DFT results

crystal; method; specific resistance [fΩ m²]
a Σ11(113) grain boundary in Ir with Si for its tight atom; r2SCAN (on a learned potential's structure, cutoff ev: 500, lead ang: 28, mesh ang: 28, transmission mesh ang: 130); 1.085